First-principles data

excess nitrogen atom in a-Mo₂C, single cell, lowest-energy configuration, local environment Mo (2.06, 2.10, 2.11, 2.13, 2.13, 2.24 Å)
functional: r2SCAN
remark: a learned potential made the glass
Bader charge of N: -1.51 e
rough partial volume of N: 5.1 Å³
largest displacement of a host atom (one of Mo): 0.23 Å